First-principles data

tetragonal CuAuY (space group I4mm) | r2SCAN meta-GGA | energy of formation: -0.55 eV per atom
monoclinic Cd4PbS3Se2 (space group C2/m) | DFT-LDA (remark: doubtful: it includes the strain energy of another functional's geometry) | energy of formation: -0.54 eV per atom
MoIr3 (space group P63/mmc) | HSE06 hybrid DFT (remark: doubtful: it includes the strain energy of another functional's geometry) | energy of formation: -0.38 eV per atom
SrCaSc4O8 (space group F-43m) | r2SCAN meta-GGA | energy of formation: -3.63 eV per atom
orthorhombic AlIn3SbAs3 (space group Pmm2) | HSE06 hybrid DFT | energy of formation: -0.36 eV per atom
tetragonal ZrHfBa2N4 (space group I-4) | MACE-MPA-0+D3(BJ) (machine-learned potential) | energy of formation: -1.34 eV per atom
tetragonal VCu2AgSe4 (space group P-42m) | r²SCAN+SOC | energy of formation: -0.52 eV per atom
SrPdZnGa (space group R3m) | GGA-PBEsol | energy of formation: -0.51 eV per atom
tetragonal MgK2Br2I2 (space group I4/mmm) | GGA-PBEsol | energy of formation: -1.62 eV per atom
rhombohedral Mn3Cd2SSe4 (space group R3m) | MACE-MPA-0 (machine-learned potential) (remark: not the ground state) | energy of formation: -0.51 eV per atom
triclinic Ru2Ca3Sr5N8 (space group P1) | DFT-LDA (remark: doubtful: it includes the strain energy of another functional's geometry) | energy of formation: -0.81 eV per atom
trigonal GeSiCSn (space group P3m1) | SCAN+rVV10 | energy of formation: 0.40 eV per atom
cubic AlTa6Si (space group Pm-3) | MACE-MPA-0 (machine-learned potential) | energy of formation: -0.27 eV per atom
trigonal Cd3PbS2Te2 (space group P3m1) | MACE-MPA-0 (machine-learned potential) | energy of formation: -0.44 eV per atom
Ru2RhPt (space group P2/m) | HSE06 hybrid DFT (remark: doubtful: it includes the strain energy of another functional's geometry) | energy of formation: 0.09 eV per atom
tetragonal GaLiNa2I4 (space group I4/mmm) | DFT-LDA | energy of formation: -1.28 eV per atom
trigonal Ta2K2SeS3 (space group P3m1) | r2SCAN meta-GGA | energy of formation: -1.27 eV per atom
hexagonal ZrSiC2 (space group P6_3mc) | r²SCAN+rVV10 (remark: doubtful: it includes the strain energy of another functional's geometry) | energy of formation: -0.13 eV per atom
monoclinic TiZrHf2Se8 (space group C2/m) | r2SCAN meta-GGA (remark: doubtful: it includes the strain energy of another functional's geometry) | energy of formation: -1.48 eV per atom
cubic Ni3Sb (space group Pm-3m) | HSE06 hybrid DFT | energy of formation: -0.15 eV per atom [expt.: Ni3Sb (δ, Pmmn): formation enthalpy = -75.3 kJ/mol]
tetragonal MoWZrTa (space group P4mm) | HSE06 hybrid DFT | energy of formation: 0.08 eV per atom
tetragonal GaHf4P (space group I422) | WC | energy of formation: -0.78 eV per atom
cubic SnLu3C (space group Pm-3m) | PET-OMat-S (machine-learned potential) | energy of formation: -0.69 eV per atom
Cd7S5SeTe (space group R3m) | HSE06 hybrid DFT (remark: doubtful: it includes the strain energy of another functional's geometry) | energy of formation: -0.58 eV per atom